DFT results

polar orthorhombic (Pca2_1) HfO2, La on 3.12% of cation sites, Y on 3.12% of cation sites, compensating O vacancies on 1.56% of O sites, σ = 0, Hf30LaYO63 SQS (one configuration), monodomain, direction 1 = longest axis, direction 3 = +P defined from the fluorite structure
functional: r2SCAN+rVV10
clamped-ion term e33^(0): 0.58 C m⁻²
internal-strain term of e33: -2.06 C m⁻²
clamped-ion elastic constant C33: 437 GPa

wz-ZnS with a cation-site Mg concentration of 16.7%, zero external stress, random alloy modelled by one Zn40Mg8S48 SQS, no domain walls
functional: r2SCAN+rVV10
clamped-ion term e33^(0): -0.66 C m⁻²
internal-strain term of e33: 0.96 C m⁻²
clamped-ion elastic constant C33: 175 GPa

polar orthorhombic (Pca21) Hf0.5Zr0.5O2 with Y on 6.25% of the cation sites and P on 6.25% of the cation sites, σ = 0, Hf14Zr14Y2P2O64 SQS (one configuration), monodomain, direction 1 = longest axis, direction 3 = +P defined from the fluorite structure
functional: r2SCAN+rVV10
remark: functionals disagree widely
clamped-ion term e33^(0): 0.51 C m⁻²
internal-strain term of e33: -1.30 C m⁻²

polar orthorhombic (Pca21) ZrO2 with Sc on 6.25% of the cation sites and W on 3.12% of the cation sites, σ = 0, Zr29Sc2WO64 SQS (one configuration), monodomain, direction 1 = longest axis, direction 3 = +P defined from the fluorite structure
functional: r2SCAN+rVV10
clamped-ion term e33^(0): 0.66 C m⁻²
internal-strain term of e33: -2.43 C m⁻²
clamped-ion elastic constant C33: 425 GPa

polar Pca2₁ Hf0.5Zr0.5O2 with anion-site C at 1.56% and charge-compensating O vacancies at 1.56% of the O sites, σ = 0, Hf16Zr16CO62 SQS (one configuration), monodomain, direction 1 = longest axis, direction 3 = +P defined from the fluorite structure
functional: r2SCAN+rVV10
clamped-ion term e33^(0): 0.60 C m⁻²
internal-strain term of e33: -1.71 C m⁻²
clamped-ion elastic constant C33: 448 GPa

indium-doped wurtzite Zn0.67Mg0.33O (4.17% of the cation sites) with 2.08% compensating cation vacancies, zero external stress, random alloy modelled by one Zn29Mg16In2O48 SQS, no domain walls
functional: r2SCAN+rVV10
remark: functionals disagree widely
clamped-ion term e33^(0): -0.42 C m⁻²
internal-strain term of e33: 2.21 C m⁻²